DFT results

Crystal; Symmetry; Theory; Remark; ΔE_mix vs. P21/m PdTeI2 and P21/m PdTeBr2 [meV atom⁻¹]
Br1 I1 Pd1 Te1; P21/m; DFT-PBEsol; doubtful: it includes the strain energy of another functional's geometry; 11.77